Simulation summary

ordered Rb0.5Na1.5O (P-3m1), lattice parameters set to RbAg3O2 values by LDA (remark: doubtful: the gap is so narrow that the bands may be inverted) => electron effective mass m* 0.20 mₑ
Sn2HfGeN4 (Cm) by PBE => electron effective mass m* 0.53 mₑ
Ca2TiSnO6 (P4/mmm) by optB88-vdW (remark: doubtful) => electron effective mass m* 0.68 mₑ
ordered WS0.25Se1.75 (Pm), [010], [001] shear strain component = +2.4% by PBE+D3(BJ) (remark: doubtful) => electron effective mass m* 0.46 mₑ
TiMoN2F4 (Amm2) by GLLB-SC (remark: doubtful) => electron effective mass m* 0.85 mₑ
ordered Ge0.25Si0.75O2 (C2/m), +2% uniaxial deformation along [001] by LDA => electron effective mass m* 0.48 mₑ
PbSi7C8 (P3m1) by r2SCAN => electron effective mass m* 0.41 mₑ
HfSn3O8 (C222), lattice parameters set to HfTi3O8 values by PBEsol => electron effective mass m* 0.36 mₑ
MgZn5O6 (R3), +1% (0001) biaxial strain by PBEsol => electron effective mass m* 0.18 mₑ
BaAl2TiO6 (P4/mmm) by r2SCAN => electron effective mass m* 1.05 mₑ
BaSrSnTiO6 (Pmm2) by LDA => electron effective mass m* 0.61 mₑ
Sn2ScTaO6 (P4/mmm) by PBE => electron effective mass m* 0.25 mₑ